Compound	Symmetry	System	Theory	Remark	Substitution energy [eV]
KSb₂Se₄	P1̄, triclinic	substitutional bromine impurity at the selenium site (site 1 of 4), 1 in 16	HSE06 hybrid DFT	doubtful: it includes the strain energy of another functional's geometry	0.22